DFT results

CaAlSiH (P3m1) / diffusion Monte Carlo on cohesion (with LDA's fixed nodes) / cohesive energy by diffusion Monte Carlo: 3.46 eV per atom
LuBi2O4Br (P4/mmm) / r²SCAN+rVV10 / energy of formation: -2.21 eV per atom
PbThO3 (Pm-3m) / HSE06 with spin-orbit coupling / excess of the least direct gap over the band gap by HSE06 with spin-orbit coupling: 0.11 eV / narrowing of HSE06's band gap by spin-orbit coupling: 0.97 eV
Tl2CaTa2O7 (C2/m) / HSE06 hybrid DFT / computed band gap: 2.68 eV